Ga2Al4As3Sb3 (No. 156)
functional: HSE06
computed min. direct gap: 0.579 eV
median optical excitation energy: 4.514 eV

CH3GeNO (No. 62)
functional: HSE06+D3(BJ)
computed min. direct gap: 6.492 eV
harmonic mean of the directional hole effective masses: 2.486 m_0

NaBaCoH6 (No. 216), sheared by +1.12% between the [110] and [001] axes
functional: LC-ωPBE
computed min. direct gap: 9.701 eV
strain energy: 0.076 meV/atom
shear stress: 0.158 GPa

ZrMo2Se8 (P-3m1)
functional: HSEsol
computed min. direct gap: 0.680 eV